Calculated properties

| formula | case | theory | remark | result |
|---|---|---|---|---|
| gallium zinc oxide (amorphous, 1 Ga per 1 Zn) | Zn atom (bonded to 4 O at 1.88 to 2.07 Å), pristine, quenched model 3 | HSE06 on r2SCAN geometries | such values missed their lab check; a learned potential made the glass | ⁶⁷Zn quadrupolar coupling constant C_Q 24.4 MHz |
| amorphous phase of In-Ga-Zn-O with 2:1:3 cation stoichiometry | Zn atom (bonded to 4 O at 1.92 to 2.05 Å), pristine, quenched model 3 | HSE06 on r2SCAN geometries | such values missed their lab check; a learned potential made the glass; the sign means little, as η is near 1 | ⁶⁷Zn quadrupolar coupling constant C_Q -18.7 MHz |
| amorphous phase of In-Ga-Zn-O with 1:1:4 cation stoichiometry | Zn atom (bonded to 5 O; 3.47 Å from the defect) at interstitial H (charge -1; as a hydroxyl; nearest metals Zn at 2.5 Å, In at 2.6 Å, Zn at 2.9 Å, In at 2.9 Å and Zn at 3.4 Å) | LAK on r2SCAN geometries | such values missed their lab check; a learned potential made the glass; metals trap two of the electrons, and in HSE06 such forms are almost never as stable as charge +1; includes a lasting rearrangement of the glass | ⁶⁷Zn quadrupolar coupling constant C_Q -18.1 MHz |
| amorphous phase of In-Ga-Zn-O with 2:1:2 cation stoichiometry | Zn atom (bonded to 3 O; to 4 O without the defect; 1.54 Å from the defect) at an O vacancy with one H 2.2 Å away (charge -1; as H on metal; the missing O was bonded to 1 In and 3 Zn; the metals nearest to the vacant site are Zn at 1.5 Å, In at 1.9 Å, Zn at 2.4 Å, Zn at 2.5 Å and Zn at 3.7 Å) | LAK on r2SCAN geometries | such values missed their lab check; a learned potential made the glass; metals trap two of the electrons, and in HSE06 such forms are almost never as stable as charge +1 | ⁶⁷Zn quadrupolar coupling constant C_Q 12.6 MHz |
| amorphous phase of In-Ga-Zn-O with 2:3:1 cation stoichiometry | Zn atom (with a share of the trapped electrons; neighbours O at 2.04, 2.05 and 2.29 Å; nearest metal Ga at 2.54 Å; 1.56 Å from the defect) at an O vacancy with one H 2.5 Å away (charge -1; as H on metal; the missing O was bonded to 2 Ga and 1 Zn; the metals nearest to the vacant site are Ga at 1.4 Å, Zn at 1.6 Å, Ga at 2.9 Å, Ga at 3.4 Å and Zn at 3.4 Å) | r2SCAN | such values missed their lab check; a learned potential made the glass; metals trap two of the electrons, and in HSE06 such forms are almost never as stable as charge +1 | ⁶⁷Zn quadrupolar coupling constant C_Q 22.7 MHz; asymmetry parameter η of the electric field gradient tensor 0.34 |
| amorphous phase of In-Ga-Zn-O with 1:3:2 cation stoichiometry | Zn atom (bonded to 4 O; 2.70 Å from the defect) at interstitial H (charge -1; as a hydroxyl; nearest metals Ga at 2.4 Å, Ga at 2.7 Å, Ga at 2.7 Å, Zn at 2.7 Å and Zn at 2.7 Å) | r2SCAN | such values missed their lab check; a learned potential made the glass; metals trap two of the electrons, and in HSE06 such forms are almost never as stable as charge +1; includes a lasting rearrangement of the glass | ⁶⁷Zn quadrupolar coupling constant C_Q 18.4 MHz; asymmetry parameter η of the electric field gradient tensor 0.35 |
| gallium zinc oxide (amorphous, 1 Ga per 2 Zn) | Zn atom (bonded to 3 O; to 4 O without the defect; 2.82 Å from the defect) at an O vacancy with one H 3.8 Å away (charge -1; as H on metal; the missing O was bonded to 2 Ga and 1 Zn; the metals nearest to the vacant site are Zn at 1.7 Å, Ga at 1.8 Å, Zn at 2.1 Å, Zn at 2.4 Å and Zn at 2.8 Å) | r2SCAN | such values missed their lab check; a learned potential made the glass; metals trap two of the electrons, and in HSE06 such forms are almost never as stable as charge +1 | ⁶⁷Zn quadrupolar coupling constant C_Q 54.9 MHz; asymmetry parameter η of the electric field gradient tensor 0.32 |
| amorphous In-Ga-Zn oxide (In:Ga:Zn = 5:1:6) | Zn atom (bonded to 4 O at 1.92 to 2.25 Å), defect-free, quenched sample 7 | HSE06 on r2SCAN geometries | such values missed their lab check; a learned potential made the glass | ⁶⁷Zn quadrupolar coupling constant C_Q -33.5 MHz |